aqueous [Hf(C6H5O7)(H2O)5]⁺, square antiprismatic, singlet, ligand bound by 1 alcohol O and 2 carboxyl O, protonated at carboxyl O; ligand, in any protonation state: citrate / B3LYP-D4/C-PCM with 12 explicit outer waters / mean interatomic distance from Hf to the ligand's alcoholic O 2.093 Å / ⟨r(Hf–O_carboxyl)⟩ 2.182 Å / average Hf–Ow bond distance 2.264 Å / number of H-bonds donated by the solute to the outer waters 9 / number of hydrogen bonds accepted from outer-sphere water molecules 7